Simulation summary

With DFT (r2SCAN), we obtain for Hf1 N1 Na1 O1 (space group R3m) a magnetic moment per atom of 0.0 μB/atom.
With DFT (PBE), we obtain for Ag2 O4 Sc1 Y1 (space group Pnnm) a magnetic moment per atom of 0.0 μB/atom.
With r²SCAN+rVV10, we obtain for Cu1 Gd2 Rb1 Se4 (space group Cmcm) a theoretical density of 6.12 g/cm³, an energy above the lowest-energy combination of other phases of -25 meV/atom and a cohesion energy of 4.79 eV per atom.
With DFT (r2SCAN), we obtain for F6 Na1 P1 (space group R-3) a formation energy per atom of -3.0 eV per atom.